DFT results

## gas-phase reaction AlH2(iPr-amd) → AlH2(CH3) + CH3CH(CH3)NCNCH(CH3)CH3, iPr-amd: N,N'-diisopropylacetamidinate
CCSD(T)//PBE0-D3(BJ) results
remark: not checked against measurements
molar reaction enthalpy at 298 K: 272.9 kJ mol⁻¹

## Ir (Fm-3m), Cu on Ir's site at the 1/2⟨110⟩ edge dislocation, Burgers vector 1/2⟨110⟩, line along ⟨112⟩, glide plane (111), one defect per 9.4 Å of line
RPBE on PBEsol geometries results
remark: the same calculation in r2SCAN missed its lab check in other metals
segregation energy to the dislocation, sign chosen so that positive means attraction: 0.51 eV

## gaseous Ru(PhEt)⁻, quartet, anion of: (ethylbenzene)ruthenium
ωB97X-D3(BJ) results
zero-point energy correction: 4.303 eV

## CH3CH + O → CH2CH + OH reaction with all species adsorbed on Mo(110)
optB88-vdW//rev-vdW-DF2 results
remark: not checked against measurements
energy of reaction with all species adsorbed separately: 0.49 eV

## a-In-Zn-O (cation ratio In:Zn = 1:5), O atom (bonded to 1 In and 3 Zn; 3.35 Å from the defect) at an O vacancy (charge +2; the missing O was bonded to 4 Zn; nearest metals Zn at 2.1 Å, Zn at 2.5 Å, Zn at 2.6 Å, Zn at 2.7 Å and Zn at 3.7 Å)
HSE06 on r2SCAN geometries results
remark: such values missed their lab check; a learned potential made the glass; includes a lasting rearrangement of the glass
electric quadrupole coupling constant C_Q of the O-17 nucleus: -1.68 MHz

## the gas-phase reaction GeCl3(NHiPr) → GeCl3(NH2) + propene
ωB97M-V//PBE0-D3(BJ) results
remark: not checked against measurements
ΔH^‡(298 K), single step: 285.4 kJ mol⁻¹
one-step free-energy barrier, ΔG‡, at T = 298 K and p = 1 bar: 284 kJ mol⁻¹
one-step free-energy barrier, ΔG‡, at T = 500 K and p = 1 bar: 283 kJ mol⁻¹
one-step free-energy barrier, ΔG‡, at T = 700 K and p = 1 bar: 282 kJ mol⁻¹

## encounter complex for gas-phase conversion of MoBr4 and Al(CH3)2Cl into MoBr3Cl and Al(CH3)2Br by ligand exchange, spin triplet
ωB97X-D3(BJ) results
S_rel (298 K, 1 bar, separated reactants as zero): -183.4 J/(mol K)
molybdenum–carbon interatomic distance for the additional bond joining the reactants: 2.46 angstrom
Mayer bond order (MBO) of the additional Mo–C bond linking the reactants: 0.47
net Hirshfeld charge on the first reactant moiety: 0.13 e
Nα − Nβ on the first reactant fragment: 1.92

## B-Ta2O5, Fe interstitial
HSE06 hybrid DFT results
remark: a lower state may be missing; a further charge may be stable; the carriers may be the host's own; a charge may not be stable; this method missed its lab check
highest thermodynamically stable charge state: 6 e

## gaseous GaFI2, name: fluorodiiodogallium
CCSD(T)//ωB97X-D3(BJ) results
remark: not checked against measurements; probably a little low, as the bonds to iodine come out too short
vertical EA: 0.70 eV
first VDE of the corresponding monoanion: 2.98 eV

## vapor-phase oxidative addition of CH3CH2I at the metal center of Ru(dmbd)(CO)2 leading to Ru(C2H5)(dmbd)I(CO)2, dmbd: 2,3-dimethylbutadiene
transition-state theory with Eckart tunneling on ωB97M-V//ωB97X-D3(BJ) results
remark: this method missed its lab check on rates; may be far slower at low pressure; backside and radical paths weren't searched
log10 of the fraction of collisions leading to reaction at 100 °C (high-pressure limit): -14.7
log10 of the fraction of collisions leading to reaction at 200 °C (high-pressure limit): -13.0
log10 of the fraction of collisions leading to reaction at 300 °C (high-pressure limit): -11.9
log10 of the fraction of collisions leading to reaction at 400 °C (high-pressure limit): -11.1

## SiO2/Si0.5Ge0.5(001) system with the in-plane lattice parameter fixed to that of Si, Si atom (bonded to 4 O at 1.61 to 1.63 Å; 1.2 Å into the amorphous SiO2 from the interface) in a stack
PBEsol ΔSCF on HSE06 geometries results
remark: atoms' shifts narrowly missed their lab check; one small model of the interface; the alloy is an ordered stand-in; the frozen core made Si's shifts 12% too large in test molecules; includes this model's interface dipole
ΔBE(Si 2p) vs. the Si0.5Ge0.5 interior mean: 3.45 eV
initial-state (IS) term of the Si 2p core-level shift (CLS) with the mean line inside the Si0.5Ge0.5 set to zero: 1.55 eV
final-state contribution to the Si 2p core-level shift relative to the mean line inside the Si0.5Ge0.5: 1.90 eV

## wurtzite Zn0.67Mg0.33O with 2.08% uncompensated vacancies on the oxygen sublattice, stress-free, single Zn32Mg16O47 special quasirandom structure, collective polarization reversal through the hexagonal-BN-like intermediate
r2SCAN+rVV10 results
remark: not checked against measurements
polarization reversal barrier: 53.2 meV per formula unit
ΔE between final and initial polarization states, E_final − E_initial, with dopants kept on their original sites: 0.3 meV per formula unit
Ps = ΔP/2 along the c axis: 83.1 μC cm⁻²